amorphous SiO2 bearing free OH, reconstructed and then loaded with 5.5 HF per square nanometre, recoil ejection of SiF2 from the surface, 19.89 eV kick of the SiF2 group as a whole away from the surface along its normal, attached through 2 Si-O bonds, Si 2.10 Å below the topmost atom, 1.45 nm² cell at 0 K, one trajectory, fragment = kicked atoms with any co-departing ligands, minus dropped ones | r²SCAN molecular dynamics (remark: a learned potential made the glass) | force pulling the departing fragment back at t = 72.84 fs: 2.98 eV/Å | force pulling the departing fragment back at t = 95.34 fs: -0.39 eV/Å | force pulling the departing fragment back at t = 119.34 fs: 2.91 eV/Å | force pulling the departing fragment back at t = 152.34 fs: -0.49 eV/Å
O dangling bond (backed by one Si) with added H near the interface of SiO2 on 3C-SiC(001), 3.6 Å from interface 1 on the amorphous SiO2 side | HISS (remark: one site in one model; shallow levels aren't counted; a lower structure may be missing) | stable charge across the gap of 3C-SiC: 0.00 e
NH2 on AlN(10-10) with OH on all top Al sites and H on all top N sites, one per site, undissociated, 1.08 molecules/nm² | r²SCAN+rVV10 (remark: not checked against measurements; the surface is metastable, as it has a lower form) | adsorption energy (negative if bound): -0.42 eV
hexagonal lanthanum(III) oxide, silicon at the lanthanum position neighboring the lanthanum vacancy, charge -2, C1 but nearly Cs symmetry, local vibrational mode: the 3rd highest of 5 | PBEsol at r²SCAN's lattice (remark: its lab check passed, but had no case like this) | harm. freq.: 790 1/cm
BP (F-43m) with a substitutional carbon concentration of 1.3×10²¹ cm⁻³ (3.12% of the boron sublattice), periodic neutral impurities, r2SCAN lattice of the undoped host, spin-orbit coupling neglected | r²SCAN (remark: the same calculation in HSE06 missed its lab check) | theoretical doping-induced change in the separation of the host-like conduction and valence band edges: -0.045 eV
F-terminated Si(100)-(2×1) (one F per dimer atom), F atom (in CF2; bonded to C; one of 2 alike) of reacted CF2 (inserted into a surface Si-Si bond), adsorbed at a surface density of 0.85 × 10¹⁴ per cm² | HSE06 ΔSCF on r²SCAN+rVV10 geometries (remark: not checked against measurements; other products may be lower) | chemical shift ΔEb of the fluorine 1s binding energy relative to fluorine bonded to carbon in CF2 vapour: -3.32 eV
Co substituting for Ni at the Σ5 (210)[001] symmetric tilt grain boundary in NiAl with the CsCl structure, energetically preferred site, 0.73 nm² of boundary area per solute atom | r²SCAN | closest Co-Al separation at the solute atom: 2.47 angstrom | closest Co-Ni separation at the solute atom: 2.71 angstrom | Bader charge on the Co solute atom: -1.71 e | atomic magnetic moment of the Co solute, Hirshfeld partitioning: 1.06 Bohr magnetons | Co solute Voronoi volume: 11.8 Å3
amorphous Si3N4 with 4.3 NH2 and 4.3 NH per nm², band of the symmetric N-H stretch of weakly hydrogen-bonded NH2 bonded to Hf and Si (mixed with the symmetric N-H stretch of weakly hydrogen-bonded NH2 bonded to Si; one mode per cell) at the reacting site after the step N-H* + HfCl4 → N-HfCl3* + HCl, 1.2 nm² cell | r²SCAN+rVV10 (remark: such values missed their lab check in r2SCAN+rVV10; one small patch, and a learned potential made the glass; the product may have lower forms) | harm. freq.: 3452 1/cm | ω_harm (D in place of H): 2496 1/cm
bare Cu(100), O atom (bonded to 4 Cu of the surface) of adsorbed atomic O, coverage 0.99 per nm² | RPBE ΔSCF on r²SCAN+rVV10 geometries (remark: not checked against measurements) | O 1s BE shift from O with 2 bonded H neighbors in H2O vapor (WF of the adsorbate-free surface added): -6.16 eV
silicon dangling bond back-bonded to three silicon atoms near the interface of Al2O3 with Si(001), 0.5 Å into the Si from interface 2, the lower (001) face of Si against Al2O3, total charge 0, reaction: among the atoms of Si• + HCl, a step that breaks O-H | LC-ωPBE (remark: one path at one site in one model; a more direct path may be much lower; an end point may not be fully relaxed; more than one step, with one saddle converged; not checked against measurements) | apparent activation energy relative to the separated neutral dangling bond and gas-phase HCl: 0.88 eV
amorphous oxide with a metal composition of In:Ga:Zn = 2:1:2, O atom (bonded to 1 In, 1 Ga and 2 Zn; 2.95 Å from the defect) at an O vacancy holding two H (charge 0; as two H on metals; the missing O was bonded to 3 In and 1 Zn; nearest metals In at 2.0 Å, Zn at 2.1 Å, In at 2.2 Å, In at 2.3 Å and Zn at 3.6 Å) | LAK on r²SCAN geometries (remark: such values missed their lab check; a learned potential made the glass) | ¹⁷O NMR quadrupolar coupling parameter C_Q: -2.41 MHz
H elimination from adsorbed SiH2I2 to adsorbed SiHI2 on Si-terminated PtSi(011) (lattice axes b < a < c) carrying 5.1 F/nm², slab area 1.58 × 10⁻¹⁴ cm² per cell | rev-vdW-DF2 (remark: this method missed its lab check on clean surfaces' barriers; any barrier to entering the layer is left out) | transition-state energy referenced to the vapour-phase reactant: 0.01 eV
N_Si–H complex near the Si(001)/Si4O5N2 interface, depth in Si = 7.3 Å, relative to interface 1 | r²SCAN (remark: one site in one model; the passivant doesn't stay bonded at the defect; not checked against measurements) | energy required to remove the H atom to a free neutral atom at fixed defect charge 0: 2.89 eV | E_bind (isolated H atom reference, EF = E_VBM(Si), > 0 if bound): 2.89 eV | H detachment energy to a free atom (electron chemical potential at Si midgap, positive if bound): 2.89 eV | Eb vs. free H atom (EF = EC of Si, positive if bound): 2.80 eV
zinc-blende ZnSe (F-43m), N on Se's site, charge -1, no free-carrier scattering, 1e20 defects/cm³ | PBEsol (partly with r²SCAN force constants) + T-matrix and Boltzmann transport (remark: the same calculation in r2SCAN missed its lab check on dopants that give free carriers; the defect's scattering is probably a little low) | phonon thermal conductivity at 200 K: 22.3 W m-1 K-1 | phonon thermal conductivity at 400 K: 11.0 W m-1 K-1 | phonon thermal conductivity at 600 K: 7.02 W m-1 K-1
layer of H atoms adsorbed on the (210) surface of TiSi terminated by Si and Ti, axes b < c < a, 10.3 H atoms/nm² | RPBE on rescaled rev-vdW-DF2 geometries (remark: the same calculation in rev-vdW-DF2 missed its lab check on pure metals) | mean adsorption energy per H atom relative to gaseous ½ H2, negative if exothermic: 0.03 eV
bare rutile GeO2(110), ordered monolayer of the amine C6H7N (R-NH2 → RNH2*, R = phenyl), 3.74 molecules per nm², 2 per cell | rev-vdW-DF2 (remark: sensitive to the slab's thickness; not every molecule is bonded to the surface) | ⟨N_bonds⟩ (molecule–surface): 0.5 per molecule | N–Ge adsorption bond length (N of the molecule, Ge of the surface): 2.10 angstrom
reaction Ir(C2H4)2(acac)(g) + 7 O3(g) → Ir(s) + 9 CO(g) + 15/2 H2(g) + 7 O2(g), acac: acetylacetonate | r²SCAN+rVV10//rev-vdW-DF2 (remark: this method missed its lab check, putting depositions too far uphill) | reaction energy (electronic): -14.01 eV | thermodynamic driving force as ΔG of reaction at 200 °C, each gas at 1 bar: -26.39 eV | thermodynamic driving force as ΔG of reaction at 300 °C, each gas at 1 bar: -28.58 eV | thermodynamic driving force as ΔG of reaction at 400 °C, each gas at 1 bar: -30.77 eV
gaseous VCl3(SH), name: trichloro(sulfanyl)vanadium | G0W0@ωB97X-D3(BJ)//ωB97X-D3(BJ) (remark: not checked against measurements) | binding energy of occupied level 1 counted down from the HOMO, degenerate levels counted once: 9.8 eV | binding energy of occupied level 2 counted down from the HOMO, degenerate levels counted once: 10.5 eV | binding energy of occupied level 3 counted down from the HOMO, degenerate levels counted once: 10.6 eV | binding energy of occupied level 4 counted down from the HOMO, degenerate levels counted once: 11.8 eV | binding energy of occupied level 5 counted down from the HOMO, degenerate levels counted once: 12.0 eV | binding energy of occupied level 6 counted down from the HOMO, degenerate levels counted once: 12.3 eV
loss of one H atom from adsorbed CH3CH2CH2CH3 to the Rh(100) surface, leaving CH3CH2CH2CH2* and H* | rev-vdW-DF2 (remark: not checked against measurements) | ΔrE for separately adsorbed species: -0.04 eV
gas-phase ligand exchange between WO(CH3)3F and Al(CH3)3 to form WO(CH3)4 and Al(CH3)2F | transition-state theory with Eckart tunneling on PW6B95-D3(BJ)//ωB97X-D3(BJ) (remark: not checked against measurements; a lower saddle may exist; overstated, as the saddle lies below the reactants) | log₁₀ of the second-order rate constant (cm³ molecule⁻¹ s⁻¹) in the infinite-pressure limit at 100 °C: -13.2 | log₁₀ of the second-order rate constant (cm³ molecule⁻¹ s⁻¹) in the infinite-pressure limit at 200 °C: -13.6 | log₁₀ of the second-order rate constant (cm³ molecule⁻¹ s⁻¹) in the infinite-pressure limit at 300 °C: -13.9 | log₁₀ of the second-order rate constant (cm³ molecule⁻¹ s⁻¹) in the infinite-pressure limit at 400 °C: -14.0
adsorbed Co(CO)3(NO) on the silicon-terminated (111) surface of CoSi2 already bearing 3.6 CO per square nanometer, slab area 1.12 × 10⁻¹⁴ cm² per cell | rev-vdW-DF2 (remark: this method missed its lab check on clean surfaces; it binds differently on the clean surface) | ΔΔE_ads vs. clean surface (positive = weaker binding): -0.17 eV
S on Si's site near the interface of pseudomorphic Si0.75Ge0.25 on Si(001), 3.3 Å deep in Si0.75Ge0.25, measured from interface 1 | r²SCAN (remark: one site in one model; the same calculation in HSE06 missed its lab check) | E(+1/0) − EV, with EV of Si0.75Ge0.25: 0.42 eV
transition state 3 in the aqueous-phase Al–As scission of the AlAs model cluster AlCl2(H2O)-AsH2 by H3PO4, 3 further explicit waters, etchant at 1 mol/L, a path on which the metal first binds the new group; at this point: Al-As breaks | ωB97M-V/SMD//B3LYP-D4 | Wiberg bond index of the Al–As bond to the leaving group: 0.12 | intrinsic atomic orbital (IAO) charge on the Al center: 1.21 e | IAO charge on the leaving As: 0.14 e
pristine Ag(111), ordered monolayer of the phosphonic acid C11H26NO3P (R-PO(OH)2 → RPO3H* + ½ H2, R = 11-aminoundecyl), molecular coverage 4.63 nm⁻², 1 per periodic cell | rev-vdW-DF2 (remark: not checked against measurements) | reaction energy per molecule relative to the uncoated surface and gas-phase molecules (negative = favorable): -1.98 eV | monolayer formation energy per unit area from the uncoated surface and the gas (negative if favourable): -9.2 eV/nm² | WF of the uncoated surface: 4.77 eV